Simulation summary

r2SCAN meta-GGA run on intermetallic V₃WIr₄ [Cmmm] finished: elastic constant (C44) = 231 GPa, elastic constant (C55) = 178 GPa, elastic constant (C66) = 188 GPa
r2SCAN meta-GGA run on Cu₃GeO₄ [Pmn2₁] finished: bulk over shear modulus = 3.79, longitudinal sound speed = 4.74 km/s, transverse sound speed = 2.09 km/s, mean sound speed = 2.36 km/s, Debye temperature = 311 K, minimum lattice thermal conductivity = 0.97 W/(m K)